DFT results

Compound; Space group; Case; Theory; Remark; Result
Co2Pd; P6_3/mmc; -; PBEsol; -; "theoretical density 10.16 g/cc; ⟨d_NN⟩ 2.417 Å; unit-cell parameter a 4.117 Å; lattice constant c 4.995 Å; average distance from the Co site to the atoms in its nearest-neighbour shell 2.618 Å"
α-AuO2F6; -; (001)-plane biaxial strain: +1.5%; rev-vdW-DF2; -; "strain energy E_s 0.000 meV per atom; average in-plane stress (tensile positive) 0.458 GPa"
BiLiO3; C2/m; -; PBEsol; doubtful; hole eff. mass (directional harmonic avg.) 1.617 m₀
Al3AsSb2; I-4m2; -; PET-OMAD-S (machine-learned potential); without LO-TO splitting; highest-frequency Γ mode without LO–TO splitting 343 cm^-1